Q: What does HSEsol+SOC give for the (110) surface of Mg2YAg (F-43m, cubic) (9.9 Å thick)?
A: The near-Fermi-level density of states (DOS, window half-width ≈ 0.2 eV) is 0.544 states/eV per atom.